Computed values

hybrid organosilica glass (SiCOH) with CH2 substituted for one in four bridging oxygens (simulation cell Si32C16O48H32), reaction Si-C + H2O → Si-OH + H-C of one molecule with one Si-C bond, attack at the Si of one SiO2C2 unit, 1.87 Å bond picked for low final-state energy, leaving C attached to 2 H and 2 Si at 107°, 111° and 116° to this bond | r2SCAN+rVV10 (remark: this method missed its lab check on reaction energies; the glass is a bond-switching model) | reaction energy (from the free gas and the empty glass, negative if favourable) -1.22 eV
monoclinic hafnium(IV) oxide, substitutional Ir on the Hf site (Ir_Hf), M_tot = 1 μ_B at q = -4, M_tot = 0 μ_B at q = -5, metastable state at q = -5 | HISS (remark: one charge is never the lowest (negative U); an unsure charge correction; such barriers missed their lab check, and real ones can be far lower) | classical capture barrier from the configuration-coordinate curves (electron capture at charge -4) 0.14 eV | Marcus capture barrier (electron capture at charge -4) 0.14 eV
aqueous SiH(GeH3)(OH)-GeH3 + HF reaction (Si–Ge cleavage, SiGe cluster model), plus 3 explicit H2O, etchant conc. 1 M, proceeding associatively | LC-ωPBE-D3(BJ)/SMD//B3LYP-D4 (remark: this method missed its lab check; in ωB97M-V/SMD it lies below a neighboring minimum, so is no barrier from that side) | Gibbs energy of the third transition state relative to the separated reactants (2 H transfers, 25 °C) 66.4 kJ/mol
bond cleavage in SiCl2CH3* to yield CH3* and SiCl2* on the Si-terminated TiSi(210) slab (bulk cell with b < c < a) | RPBE//rev-vdW-DF2 (remark: not checked against measurements) | reaction energy (each species adsorbed separately) 0.94 eV
[FeF3(H2O)3] species in an aqueous medium, octahedral sextet, five unpaired electrons | ωB97M-V/SMD//B3LYP-D4 with 12 explicit outer waters | total intrinsic atomic orbital charge on the outer waters 0.23 e
the aqueous cleavage of the Ga-O bond of Ga(OH)2(H2O)-OGa(OH)2(H2O) (a cluster model of Ga2O3) by water, 3 further explicit waters, in pure water, hydrolysis | r2SCAN-D4/SMD//B3LYP-D4 (remark: this method missed its lab check; the metal has fewer neighbors than in many solids, so may react far more easily than its film; the metal may hold too few waters; ωB97M-V's barriers on metals are below measured ones; forms with a further bridge, which can be much lower, were left out) | Gibbs energy barrier at 25 °C (largest rise from the reactants or any minimum reached first) 31.0 kJ/mol | log10 of the Eyring rate per bond in s⁻¹ (25 °C, in pure water) 7.4
Nb (space group Im-3m), (110) surface, unreconstructed | RPBE on rescaled PBEsol geometries (remark: not checked against measurements) | surface energy 1.92 J/m² [measured: Nb (Im-3m): mean surface energy 2.1 J/m² (high temperature, near melting point)]
diamond cubic Si (space group Fd-3m), interstitial As, net spin 0 μB at charge +1 and 1 μB at charge 0 | HISS (remark: one vibration describes it poorly; such barriers missed their lab check, and real ones can be far lower) | classical capture barrier from the configuration-coordinate curves (hole capture at charge 0) 0.23 eV | Marcus capture barrier (hole capture at charge 0) 0.01 eV
cubic cadmium monosulfide (space group F-43m), substitutional Mg on the Cd site (Mg_Cd) | DD-RSH-CAM (remark: a charge may not be stable; a further charge may be stable) | highest stable charge 2 e | lowest stable charge 0.00 e
Y-doped zinc-blende GaN (25% of cations replaced), fully relaxed, single Ga36Y12N48 SQS | HSE06 on r2SCAN+rVV10 geometries (remark: not checked against measurements) | highest filled level relative to the wurtzite phase's (aligned at the anions) -0.05 eV | lowest empty level relative to the wurtzite phase's (aligned at the anions) -0.15 eV
solution-phase exchange [TeO(OH)5]⁻ + HF ⇄ [TeOF(OH)4]⁻ + H2O (solvent: water) | ωB97M-V/SMD//B3LYP-D4 with no outer waters (remark: not checked against measurements, and ωB97M-V/SMD's mean absolute error on binding constants is 8.1 log units) | log10 of the equilibrium constant at 25 °C 7.3 | standard Gibbs energy of reaction at 25 °C -41.8 kJ/mol
β-Si3N4(0001) (NH2: 6.0 nm⁻², NH: 6.0 nm⁻²), band of the N-H stretch of hydrogen-bonded NH2 bonded to two Si (2 modes per cell) at the reacting site after the step N-MoF5* + N2H4 → N-MoF4(NHNH2)* + HF (earlier: MoF6 binds at N-H and loses F as HF; one surface proton had also moved), 1.5 nm² surface cell | rev-vdW-DF2 (remark: not checked against measurements; the product may have lower forms) | infrared intensity (per cell, field normal to the surface) 150 km/mol
monoclinic ZrO2(001) on amorphous SiO2, Si atom (bonded to 4 O at 1.61 to 1.64 Å; 5.7 Å into the amorphous SiO2 from the interface) in a stack | r2SCAN ΔSCF on HSE06 geometries (remark: atoms' shifts narrowly missed their lab check; one small model of the interface; the frozen core made Si's shifts 12% too large in test molecules) | core-level Si 2p binding-energy shift (relative to the mean line inside the amorphous SiO2) 0.23 eV
bare Rh(111) slab, C atom (in CH3; bonded to 3 H, and to 3 Rh of the surface) of the adsorbed product of the step InMe3 → InMe2* + Me*, adsorbate coverage of 1.01 per nm² | PBEsol ΔSCF on r2SCAN+rVV10 geometries (remark: not checked against measurements; the product may have lower forms) | core-level C 1s binding-energy shift (relative to C bonded to 3 H and In in gaseous InMe3, after adding the adsorbate-free surface's work function) -0.08 eV
gas-phase ion-pair formation e⁻ + SiEtCl2 → SiCl2⁻ + C2H5⁺ + e⁻ | CCSD(T)//ωB97X-D3(BJ) (remark: not checked against measurements) | thermochemical threshold energy at 0 K 8.80 eV
amorphous SiO2 slab with an areal density of 4.1 OH per nm², etch step (*O)3SiF + HF(g) → (*O)2SiF2 + *OH (HF breaking the Si-O back bond, with a neighbouring group of the surface as the proton's relay), starting geometry around one Si atom: Si-F bond of 1.58 Å, Si-O bonds of 1.60, 1.61 and 1.63 Å, in a cell of 1.45 nm² | transition-state theory on HSE06-D3(BJ)//r2SCAN+rVV10 (remark: r2SCAN+rVV10 missed its lab check on barriers; one patch of a glass that a learned potential made; one site of one small amorphous model; the reference surface relaxed to a lower form; the surface is metastable, as it has a lower form) | log10 of the rate of crossing the barrier in s⁻¹ (from the gas at 1 Torr, per free site, 25 °C) -4.9 | log10 of the rate of crossing the barrier in s⁻¹ (from the gas at 1 Torr, per free site, 250 °C) -2.0 | log10 of the rate of crossing the barrier in s⁻¹ (from the gas at 1 Torr, per free site, 600 °C) -0.4 | log10 of the rate constant of crossing the barrier in s⁻¹ (from the adsorbed state, 25 °C) -2.9 | log10 of the rate constant of crossing the barrier in s⁻¹ (from the adsorbed state, 250 °C) 3.5 | log10 of the rate constant of crossing the barrier in s⁻¹ (from the adsorbed state, 600 °C) 6.9
the gas-phase reaction AlF3(SMe2) → AlF3 + Me2S | a collision-limit estimate on r2SCAN-D4//PBE0-D3(BJ) (remark: not checked against measurements) | log10 of an upper bound on the high-pressure rate constant in s⁻¹ (200 °C) 3.0 | log10 of an upper bound on the high-pressure rate constant in s⁻¹ (300 °C) 5.6 | log10 of an upper bound on the high-pressure rate constant in s⁻¹ (400 °C) 7.3
anatase TiO2 with 4 Si for Ti in 8 formula units, one quasi-random cell, stress-free | DFT (LDA) (remark: the same calculation in r2SCAN+rVV10 missed its lab check; these methods wrongly put other TiO2 phases below rutile) | energy relative to the rutile phase 51.3 meV per formula unit
TaSi2 (space group P6222), interstitial Ta | PBEsol + defect scattering theory (remark: not checked against measurements; less reliable, as a host atom has left its site) | residual resistivity in the dilute limit (averaged over directions) 73.2 μΩ cm per at.%
clean (110)-oriented RuAl surface, surface Al atom (bonded to 6 Ru and 4 Al, and to Cl of the adsorbate; 0.1 Å below the adsorbate-free surface's top heavy atom) beside reacted TaCl5 (split into Cl4Ta (on Al and Ru) and Cl (on Al and Ru)), adsorbate coverage of 1.00 per nm² | r2SCAN ΔSCF on r2SCAN+rVV10 geometries (remark: its lab check passed, but had no case like this; its calibration, in a metal, may not carry over; other products may be lower) | core-level Al 2p3/2 binding energy (from the Fermi level, calibrated to one measured line) 72.38 eV
an isolated pair of neutral Ba and Bi atoms, lowest electronic state found, relative to the separate atoms | scalar-relativistic PBE0 (remark: not checked against measurements; lacks spin-orbit coupling, which matters here) | interaction energy (1.2 Å apart) 180.0 eV | interaction energy (1.3 Å apart) 124.4 eV | interaction energy (1.4 Å apart) 87.16 eV | interaction energy (1.5 Å apart) 61.49 eV | interaction energy (1.6 Å apart) 43.28 eV | interaction energy (1.8 Å apart) 21.07 eV
polar Pca2₁ phase of HfO2 with 6.25 cat.% Nd and compensating vacancies on 1.56% of O sites, fully relaxed, single Hf30Nd2O63 SQS | DFT (LDA) (remark: not checked against measurements) | Hill bulk modulus 223 GPa | Hill shear modulus 108 GPa
a Si dangling bond (backed by two O and one Ge) with added OH near the interface of SiO2 on Ge(001), 1.1 Å into the amorphous SiO2 from interface 2 | HISS (remark: one site in one model; the site was built around H, so may be tight; a lower structure may be missing; not checked against measurements) | binding energy (positive if bound) relative to a free OH radical (Fermi level at the VBM of Ge) 4.31 eV | binding energy (positive if bound) relative to a free OH radical (Fermi level at mid-gap of Ge) 4.77 eV | binding energy (positive if bound) relative to a free OH radical (Fermi level at the CBM of Ge) 5.24 eV
InGaZnO4 (indium gallium zinc oxide) (space group P2/m), Si–O complex (Si_Ga–O_i), Ga and Zn ordered in rows, charge 0, spin 1/2, about C1 symmetry, nucleus: In with 6 O at 2.14 to 2.26 Å, 3.59 Å from the atom with the most spin | PBEsol on HSE06 geometries (remark: this charge is never the stable one; the isotropic part lacks core polarization) | isotropic ¹¹⁵In hyperfine coupling a 1.98 MHz | axial ¹¹⁵In hyperfine coupling b (A∥ = a + 2b) 0.34 MHz